DFT results

[GGA-PBEsol] the Al vacancy on Al-terminated D022 Al3Ta(001), ideal cut, lowest-energy termination (remark: the same calculation in r2SCAN missed its lab check on pure metals' adatoms; this ideal face wouldn't be stable in equilibrium): migration activation energy = 0.44 eV
[r²SCAN] diffusion of the Si self-interstitial along the Σ11 (113)[1-10] symmetric tilt grain boundary in fluorite NiSi2 (remark: not checked against measurements): migration energy barrier in the [1-10] direction = 1.20 eV, migration energy barrier in the [33-2] direction = 1.86 eV
[HSE] 4H-carborundum (P63mc), Ga interstitial migration, path: the lowest for long-range travel within one plane, charge +1 (remark: not checked against measurements): migration energy ΔEm = 1.83 eV
[GGA-PBEsol] hafnon (hafnium(IV) silicate), C interstitial migration, path: the lowest for long-range travel along one line, charge -2 (remark: not checked against measurements): migration energy ΔEm = 1.06 eV
[optB86b-vdW on r2SCAN geometries] TaC (tantalum(IV) carbide) (Fm-3m), W diffusing by the vacancy mechanism, on the Ta sublattice, in a pair with one Ta vacancy (remark: not checked against measurements; activation energies built on it missed their lab check): barrier to long-range 3D migration = 5.13 eV, energy of the highest solute–vacancy exchange transition state above the lowest-energy solute–vacancy pair = 4.84 eV
[r²SCAN] CuAu-I ordered InGaAs2 (P-4m2), Ti migration by the interstitial mechanism, an ordered alloy, path: the lowest for long-range travel within one plane, charge +2 (remark: not checked against measurements): migration energy ΔEm = 0.92 eV
[r²SCAN] the Al vacancy on Al/Zr-terminated CrB-type ZrAl(001), ideal cut (remark: this method missed its lab check on pure metals' adatoms; may include the magnetism of the slab's underside; this ideal face wouldn't be stable in equilibrium): activation energy for migration along [100] = 0.97 eV, diffusion activation energy parallel to [100], including the defect formation energy, for the stoichiometric crystal at 300 °C = 1.60 eV
[HSE] diffusion of the pair of substitutional Ge and a vacancy on Si sites along the Σ5 (001) twist grain boundary in diamond-cubic Si, charge 0 (remark: not checked against measurements; a lower path may exist): migration energy barrier in the [-130] direction = 2.61 eV